Task: estimate the r2SCAN+U result for BiNiO3 [R3].
Answer: ΔHf -1.18 eV/atom

Q: What does r2SCAN+rVV10 give for LaCo4Si3P9 [R3]?
A: The magnetic moment per atom is 0.00 μB per atom.

Task: estimate the r2SCAN result for KNbO3 [P4mm].
Answer: magnetic moment per atom 0.00 μB per atom

Task: estimate the r2SCAN+D4 result for antimony (Sb) [P-3m1].
Answer: ΔHf 0.06 eV/atom
Experimentally, Sb (amorphous, IV explosive) has a formation enthalpy of 2.54 kcal/mol (298 K).

Task: estimate the r2SCAN result for NiInAlBr6 [P21/m].
Answer: crystal density 3.58 g cm⁻³, decomposition energy (negative if stable) 65 meV atom⁻¹ and energy of cohesion 3.01 eV/atom

Q: What does HSE06 give for CuZnGeO4 [P21/c] (remark: the magnetic order is undecided)?
A: The largest local moment is 0.76 μ_B, the magnetisation μ0M is 0.00 T and the energy change from FM to the most stable non-FM ordering is 0.0 meV per magnetic atom.

Task: estimate the r2SCAN result for Hg3Ga2S6 [P21].
Answer: crystal density 5.89 g cm⁻³, decomposition energy (negative if stable) 26 meV atom⁻¹ and energy of cohesion 2.73 eV/atom

Q: What does the study of adsorption in the RPA (on RPBE's orbitals and structures) give for ScRh5(131) [Cmmm]?
A: The RPA site-preference energy of CO (top minus best other site) is -0.02 eV.